DFT results

According to RPBE//rev-vdW-DF2, C₂H₅* on Ru(0001) at an EtCp precoverage of 1.9 nm⁻² (cell cross-section 1.59 nm^2) (remark: the same calculation in rev-vdW-DF2 missed its lab check on clean surfaces) has a formation energy ΔEf with respect to gaseous CH₄ and H₂ of 2.24 eV. At the PBE0-D3(BJ) on r²SCAN+rVV10 geometries level, the reaction P=O + HCl → P(Cl)-OH of one molecule with one P=O bond in BPSG (Si₂₈B₆P₄O₇₅ model, Si:B:P = 14:3:2) (lowest of all such bonds tested) (remark: the same calculation in r2SCAN+rVV10 missed its lab check on reaction energies; the glass is a bond-switching model) shows an energy of reaction from the separated gas molecule and glass, negative when energetically favored of 0.29 eV. At the rev-vdW-DF2 level, SiH adsorbed on the Si-terminated Mo₃Si(110) surface pre-covered by 17.7 F nm⁻² (cell cross-section 1.35 nm^2) (remark: the surface itself rearranges; the layer rearranges into a higher form than its reference, and a lower one may exist; an adsorbed state may be short-lived) shows a smallest bond length between Si of the adsorbate and Mo of the surface of 2.36 angstrom, a shortest Si_ads–Si_surf distance of 2.60 angstrom and a r(Si–H) within the adsorbate of 1.49 angstrom. According to DD-PBE0 on HSE06 geometries, Hf on Si's site next to Zr on Si's site in α-quartz SiO2 (P3221) (charge -1, spin 1/2, about C1 symmetry, nucleus: Zr with 4 O at 1.97 to 2.00 Å, part of the defect and with the most spin) (remark: a lower, rearranged state exists) has an integrated spin magnetization in the atom's Voronoi volume of 0.460 electrons. At the PBE0-D3(BJ)/SMD//B3LYP-D4 level, the aqueous cleavage of the Si-O bond of Si(OH)3-OGe(OH)3 (a cluster model of SiGe's oxide) by F⁻ with NH4⁺ (3 more waters included explicitly, 1 mol dm⁻³ etchant with its components already associated, proceeds associatively) (remark: this method missed its lab check) shows a relative Gibbs energy of the pre-reactive complex (25 °C, separated reactants as zero) of -5.8 kJ/mol, a Gibbs energy of activation Δ‡G for TS1 measured from the isolated reactants (formation of the Si-F bond, 25 °C) of 33.9 kJ/mol, a Gibbs energy of the addition intermediate at 25 °C measured from the isolated reactants of 10.8 kJ/mol, a ΔG of TS2 vs. separated reactants (Si–O cleavage, 25 °C) of 40.8 kJ/mol and a product-complex free energy at 25 °C, referenced to the free reactants of 6.6 kJ/mol. At the r²SCAN level, a Ga atom (bonded to 4 O; 2.32 Å from the defect) at interstitial H (charge -1; as H on metal; nearest metals Ga at 1.7 Å, In at 1.8 Å, Ga at 2.3 Å, In at 2.8 Å and Ga at 3.6 Å) in amorphous In-Ga oxide (In:Ga = 1:5) (remark: not checked against measurements; a learned potential made the glass; usually not the lowest form at this charge; without the cell's charged background, about 0.2 eV higher per unit of positive charge; with the core hole its sign may differ) shows an initial-state contribution to the Ga 1s binding energy shift from the average over Ga atoms in the defect-free film of 0.34 eV and a Ga 1s binding energy shift in the initial-state approximation, relative to the same atom without the defect of 0.08 eV. According to ωB97M-V//ωB97X-D3(BJ), the gas-phase oxidative addition PtCl2(CO)2 + GeH4 → PtH(GeH3)Cl2(CO)2 (remark: this method missed its lab check on activation energies) has a Δ‡H at 298 K (singlet PES, referenced to separated reactants) of 75.3 kJ/mol. According to HSE06 on r²SCAN geometries, an O atom (bonded to 4 In; 3.33 Å from the defect) at interstitial H (charge +1; as a hydroxyl; nearest metals In at 2.5 Å, In at 2.5 Å, In at 2.6 Å, In at 3.1 Å and Ga at 3.3 Å) in amorphous In-Ga-Zn oxide (In:Ga:Zn = 3:2:1) (remark: such values missed their lab check; a learned potential made the glass) has a ¹⁷O NMR quadrupolar coupling parameter C_Q of -1.91 MHz. According to PBEsol ΔSCF on r²SCAN+rVV10 geometries, a C atom (bonded to 3 H and Al; one of 2 alike) of intact adsorbed AlHMe2 on Si(100)-(2×1), with one Cl on each dimer atom (coverage 0.85 per nm²) (remark: its lab check passed, but had no case like this; at best metastable, as a reacted form is lower) has a C 1s BE (vs. E_vac of the adsorbate-free surface, one-point calibration to experiment) of 288.18 eV. At the PBEsol level, Hf diffusing interstitially in orthorhombic Si₂N₂O (Cmc2₁) (path: the lowest for long-range travel along one line, charge +2) (remark: not checked against measurements) shows an E_mig of 1.23 eV and a migration volume ΔVm = ∂Em/∂P of 4.4 Å^3. At the r²SCAN+rVV10 level, rock salt AlN with Mg on 37.5% of the cation sites and Mo on 12.5% of the cation sites (stress-free, one quasi-random Al24Mg18Mo6N48 cell) shows an effective coordination number (ECN) of N of 5.5 and a mean bond length of nitrogen atoms of 2.068 angstrom. At the r²SCAN level, cesium interstitial in amorphous La₂O₃ (defect charge +1, energetically preferred site of each cell, arithmetic mean over cells) (remark: a learned potential made the glass) shows a Bader partial charge of cesium of 0.77 e and a N↑ − N↓ of 0.0 μ_B. According to rev-vdW-DF2 with spin-orbit coupling, the bilayer with ZrSe₂ below and SnSSe above, AbC AcB stacking, SnSSe layered S-Sn-Se from the bottom (registry given bottom first, anions in caps, strained to a shared lattice constant a) (remark: not checked against measurements; rough, as the gap is nearly or fully closed) has a computed energy band gap of 0.01 eV. At the r²SCAN + Kubo-Greenwood on PBEsol geometries level, a random distribution of Mo on the Sc sublattice of cubic Al₃Sc intermetallic (Pm3̄m) (2.9 defects per 100 lattice sites, i.e. 12% of the Sc sublattice, static lattice, directionally averaged) shows a residual electrical resistivity of 39.9 μΩ·cm and a residual resistivity per unit defect concentration of 14 μΩ cm per % of sites. At the r²SCAN+rVV10 level, a Pca2_1 Hf₀.₅Zr₀.₅O₂(111) ferroelectric capacitor with Rh(111) electrodes under short-circuit boundary conditions (6 cation planes thick, ordered alloy, fcc Rh strained to fit the film, abrupt single-domain model, polarization counted from cubic fluorite, with 1/2 H added for each outermost cation at its top interface, at the top electrode) (remark: this method missed its lab check; includes any change in the interface's bonding) shows a change in electron Schottky barrier height on polarization reversal (P away from minus toward the electrode) of 0.00 eV and an effective screening length of the metal–ferroelectric interface of 0.000 angstrom. According to r²SCAN, a Zn atom (bonded to 4 O; 3.82 Å from the defect) at an O vacancy (charge +2; the missing O was bonded to 1 In and 3 Zn; nearest metals Zn at 2.3 Å, Zn at 2.3 Å, Zn at 2.5 Å, In at 2.5 Å and Zn at 3.1 Å) in amorphous indium zinc oxide with an atomic In:Zn ratio of 1:3 (remark: such values missed their lab check; a learned potential made the glass; includes a lasting rearrangement of the glass) has a zinc-67 quadrupolar coupling C_Q of 23.3 MHz and a quadrupole asymmetry parameter η of 0.69.